Computed values

With transition-state theory with Eckart tunneling on ωB97M-V//ωB97X-D3(BJ), we obtain for the gas-phase oxidative addition Rh(C2H4)(acac) + H2S → RhH(C2H4)(acac)(SH) (acac: acetylacetonate) (remark: this method missed its lab check on rates; in ωB97M-V at 300 °C it's limited by collisions, so only an upper bound; overstated, as the saddle lies below the reactants; may be far slower at low pressure) a log10 of the bimolecular rate constant in cm³/(molecule·s) at 100 °C (high-pressure limit) of -9.4, a log10 of the bimolecular rate constant in cm³/(molecule·s) at 200 °C (high-pressure limit) of -9.3, a log10 of the bimolecular rate constant in cm³/(molecule·s) at 300 °C (high-pressure limit) of -9.3 and a log10 of the bimolecular rate constant in cm³/(molecule·s) at 400 °C (high-pressure limit) of -9.3.
With harmonic transition-state theory on optB88-vdW//rev-vdW-DF2, we obtain for the reaction SiH3Cl* → SiH3* + Cl* on Si-terminated CoSi2(111) precovered with 5.4 Co per nm² (1.12 nm² cell) (remark: the same calculation in rev-vdW-DF2 missed its lab check on clean surfaces' barriers; the barrier may be too low, as DFT didn't follow the whole path) a log10 of the reverse reaction rate per site in s⁻¹ at unit coverages and 300 °C of 4.8 and a log₁₀ of the surface reaction probability per collision from the gas phase at 300 °C of 0.0.
With PBEsol at r²SCAN's lattice, we obtain for the Mn_Ga–Si_Ga center in gallium nitride (charge 0, Cs symmetry, local vibrational mode: the 2nd highest of 8) (remark: may lie within the host's longitudinal optical band) a harmonic wavenumber of 754 1/cm.
Calculations on Pt at the bcc Mo Σ13 (510)[001] symmetric tilt boundary (one solute atom per 0.76 nm²) with DFT-PBEsol (remark: only its sign in r2SCAN was checked against measurements) yield a change in ideal work of separation per segregant atom, Rice-Wang thermodynamic model, segregant at its most favourable site on either fracture surface (negative if embrittling) of -0.99 eV.
Calculations on Y/V-codoped ZrO2 in the antipolar Pbca phase, 9.38 cation% Y and 9.38 cation% V (stress-free, one quasi-random Zr26Y3V3O64 cell) with DFT-PBEsol (remark: not checked against measurements) yield a theoretical band-gap energy (counting any defect levels) of 1.76 eV.
With DFT-r2SCAN, we obtain for wurtzite-phase CdSe (P6_3mc) with an In concentration of 4.9×10²⁰ cm⁻³ (2.78% of the Cd sites) (periodic array of neutral dopants, at the undoped r2SCAN+rVV10 lattice, no spin-orbit coupling) (remark: the same calculation in HSE06 missed its lab check) a c-axis electron conductivity mass of the pristine host under equivalent rigid-band n-type doping of 0.311 mₑ and a m_opt,⊥c (undoped host, RBA, matched electron concentration) of 0.345 mₑ.
Calculations on Na on Zn's site next to a vacancy of S in zinc-blende ZnS in F-43m (in its lowest form at each charge) with DFT-r2SCAN (remark: not checked against measurements) yield an Ω_rel for q = -1 with E_F at the valence-band maximum of -15.5 Å³, a relaxation volume at charge -1, Fermi level at the bottom of the conduction band of -24.9 Å³, a dE_f/dε_∥ ((001) biaxial strain, tension positive, charge state -1, E_F = E_VBM) of 61 meV/%, a minimum ∂E_form/∂ε over orientations, uniaxial tension along [110] with lateral relaxation, charge state -1, Fermi level at E_v of 9 meV/% and an upper limit over orientations of the formation energy vs. tensile strain slope, uniaxial stress along [110], charge -1, Fermi energy at the valence band edge of 54 meV/%.
Calculations on perovskite-phase BaZrO3 with 2 indium substituted for zirconium and 1 oxygen vacancy for every 8 formula units (lowest arrangement found, stress-free, space group Pmm2, pseudocubic axes a ≤ b ≤ c) with r²SCAN+rVV10 (remark: not checked against measurements; its symmetry isn't settled) yield a unit cell parameter a of 4.188 angstrom, a lattice parameter b of 4.192 angstrom, a cell length c of 4.199 angstrom, a V_f.u. of 73.71 Å³ and a mean octahedron–anion–octahedron bond angle of 173.6 deg.
With PBEsol on r²SCAN geometries, we obtain for Mg diffusion by exchange with a vacancy in diniobium nitride in P-31m (on Nb's site, paired with a vacancy of Nb) (remark: not checked against measurements; activation energies built on it missed their lab check) a migration barrier within the (001) plane of 3.34 eV, an upper limit on the migration energy for diffusion in all three dimensions of 3.76 eV and a highest transition-state energy among the impurity hops, referenced to the ground-state impurity–vacancy complex of 1.53 eV.
Calculations on a C atom (bonded to 1 O at 1.46 Å and 3 Si at 1.82 to 1.93 Å; 2.6 Å from the defect's centre; 0.8 Å into the 4H-SiC from the interface) at N on C's site with added H (charge +2; 0.5 Å into the 4H-SiC from the interface) in a stack of SiO2-covered 4H-SiC(11-20) with r²SCAN ΔSCF on HSE06 geometries (remark: atoms' shifts narrowly missed their lab check; one small model of the interface) yield a C 1s binding energy shift with respect to the average in the interior of defect-free 4H-SiC of 2.78 eV.
Calculations on CO2 on Ta-ended bare θ-TaN(0001) (coverage 1.12 per nm², intact) with vdW-DF2 (remark: the same calculation in r2SCAN+rVV10 missed its lab check; the surface is metastable, as it has a lower form; at best metastable, as a reacted form is lower in r2SCAN+rVV10) yield an E_slab+ads − E_slab − E_ads,free of -1.72 eV.
With r²SCAN-D4//ωB97X-D3(BJ), we obtain for the protolytic elimination of CH3OH from SiF(OCH3)3 + HF to form SiF2(OCH3)2 in the gas phase an enthalpy change from reactants to products at 298 K of -36.8 kJ mol⁻¹.